Simulation summary

surface reaction TaF5_ads + H_ads → TaF4_ads + HF_ads on Al-terminated Al3Ta(110) | harmonic transition-state theory on rev-vdW-DF2 (remark: this method missed its lab check on barriers; the saddle has no imaginary mode on a rigid slab) | 200 °C forward rate constant per site at unit coverages, log10(k/s⁻¹): -4.8 | 300 °C forward rate constant per site at unit coverages, log10(k/s⁻¹): -1.7 | 400 °C forward rate constant per site at unit coverages, log10(k/s⁻¹): 0.4 | log10 of the reverse rate constant in s⁻¹ at 300 °C, per site at unit coverages: 6.8
[Ni(C6H5O2)(H2O)4]+ in aqueous media, octahedral, triplet, ligand bound by 1 phenolic O and 1 phenolic OH, protonated at coordinated phenolic O; ligand, in any protonation state: catecholate | ωB97M-V/SMD//B3LYP-D4 with no outer waters | intrinsic atomic orbital (IAO) charge of the Ni atom: 1.39 e | intrinsic atomic orbital charge on the catecholate ligand: -0.76 e | mean IAO fragment charge per aquo ligand: 0.09 e | intrinsic atomic orbital (IAO) charge of the most positive hydrogen: 0.437 e | spin population at the Ni center: 1.77
β-Ga2O3, C_O, q = -2, 4-coordinate O site, point group Cs | RPBE at r2SCAN's lattice | average distance between the defect C atom and 2 neighboring Ga atoms: 1.891 angstrom
α-cristobalite SiO2(101) with a single-silanol density of 4.9 nm⁻², band of the wag of NH2 bonded to Hf (mixed with the Hf-N stretch of NH2 bonded to Hf; one mode per cell) at the reacting site after the step O-HfCl3* + NH3 → O-HfCl2(NH2)* + HCl (earlier: HfCl4 binds at O-H and loses Cl as HCl), 1.6 nm² supercell | GGA-PBEsol (remark: not checked against measurements; the product may have lower forms; less sure, as it couples to atoms that were held; rough, from few k-points) | total in-plane IR intensity per cell (both components added): 160 km/mol
initially bare Al(100), after adsorbing 18.9 H per nm², removal of one surface atom as AlH3(g), 1.27 nm² cell | RPBE//r2SCAN+rVV10 (remark: not checked against measurements; an upper bound) | ΔE_removal at the most favorable site found, with any ligands drawn from the surface: 0.97 eV
Al(acetylacetonate)(CH3)/Al3Sc(111) (Al/Sc-terminated), acac: acetylacetonate | rev-vdW-DF2 (remark: this method missed its lab check; some starts fell apart, so it may be short-lived) | energy of formation from Al(s), CH4(g), H2O(g) and H2(g): 2.84 eV
the reaction COH* → CO* + H* on Si-terminated PtSi(011) (axes b < a < c) | optB88-vdW//rev-vdW-DF2 (remark: the same calculation in rev-vdW-DF2 missed its lab check; the surface itself rearranges) | Ea from the adsorbed reactant: 0.57 eV
CaTiO3 in the perovskite structure with 1 H_i and 1 Ti-site Al per 8 f.u., stress-free P1 cell, most stable ordering found, pseudocubic frame with a ≤ b ≤ c | GGA-PBEsol (remark: not checked against measurements; includes local shifts around the defects) | mean Ti polar displacement along the a axis: 0.009 angstrom | mean Ti polar displacement ⟨ub⟩: 0.018 angstrom | average polar displacement of Ti along c: 0.050 angstrom
SiH2(NEt2)2 adsorbed on bare α-Al2O3(0001), not dissociated, surface concentration 0.73E14 cm-2 | rev-vdW-DF2//r2SCAN+rVV10 (remark: not checked against measurements; partly dissociated, with a bond stretched by over 18%) | adsorption energy (negative if bound): -3.05 eV
dissociation of adsorbed N$_{2}$H$_{4}$ into 2 adsorbed NH$_{2}$ on Mo(110) at a Cl precoverage of 8.9 nm⁻², 1.12 nm² cell | optB88-vdW//rev-vdW-DF2 (remark: the same calculation in rev-vdW-DF2 missed its lab check on clean surfaces' barriers; the layer rearranges into a higher form than its reference, and a lower one may exist; any barrier to entering the layer is left out) | transition-state energy referenced to the vapor-phase reactant: 0.23 eV
the reaction 3 Pt(CH2CHCH2)2(g) + SiH2Cl2(g) → Pt3Si(s) + 3 CH3CHCH2(g) + 3/2 C2H4(g) + 3 C2H2(g) + 2 HCl(g) | optB88-vdW//rev-vdW-DF2 (remark: this method missed its lab check, putting depositions too far uphill) | electronic contribution to the reaction energy: 2.06 eV | Gibbs reaction energy at 200 °C, all gases at 1 bar each: -2.55 eV | Gibbs reaction energy at 300 °C, all gases at 1 bar each: -3.44 eV | Gibbs reaction energy at 400 °C, all gases at 1 bar each: -4.33 eV
monoclinic ZrO2 (P21/c), Cu on Zr's site, charge -2, spin 1/2, about C1 symmetry, nucleus: Zr with 7 O at 2.01 to 2.31 Å, 3.6 Å from the atom with the most spin | HSE (remark: hardly checked against measurements for such a metal; the isotropic part is numerically unsure by about 3 MHz; the isotropic part lacks core polarization) | ⁹¹Zr isotropic hyperfine coupling constant: -5.43 MHz
reaction Co(CH3CH(CH2)CH3)(tmeda)Cl* + H* → Co(tmeda)Cl* + CH3CH(CH3)CH3* on Al/Co-terminated CoAl(110), tmeda: tetramethylethylenediamine | rev-vdW-DF2 (remark: this method puts whole depositions too far uphill; a bond is so stretched that an adsorbate may be little more than its pieces) | reaction energy E_rxn, non-interacting separate adsorbates: -0.48 eV
A15 Mo3Ge (Pm-3n, #223), (001) surface orientation, [100] transport direction, no grain boundaries, purely diffuse surface scattering | r2SCAN + a Boltzmann size-effect model (remark: not checked against measurements; its bulk resistivity comes from a calculation that missed its lab check) | electrical resistivity as a 5 nm thin film at 295 K: 25.1 μΩ·cm | electrical resistivity as a 10 nm thin film at 295 K: 20.0 μΩ·cm | electrical resistivity as a 20 nm thin film at 295 K: 17.4 μΩ·cm
zinc-blende AlAs (F-43m), C on Al's site | r²SCAN | nearest-neighbor C-As distance (charge state +1): 2.13 angstrom | off-center distance of the C dopant, charge state +1: 0.01 angstrom | nearest-neighbor C-As distance (charge state 0): 2.14 angstrom | off-center distance of the C dopant, charge state 0: 0.00 angstrom | nearest-neighbor C-As distance (charge state -1): 2.19 angstrom | off-center distance of the C dopant, charge state -1: 0.02 angstrom
clean TiN(100) slab, surface Ti atom (bonded to 5 N, and to O of the adsorbate; 0.5 Å above the adsorbate-free surface's top heavy atom) beside reacted N2O (split into N2 (on Ti) and O (on Ti)), adsorbed at a surface density of 0.86 × 10¹⁴ per cm² | PBEsol ΔSCF on r2SCAN+rVV10 geometries (remark: its lab check passed, but had no case like this; its calibration, in a metal, may not carry over; other products may be lower) | binding energy of the Ti 2p3/2 photoemission line (zero at the Fermi level, calibrated using one measured line): 454.99 eV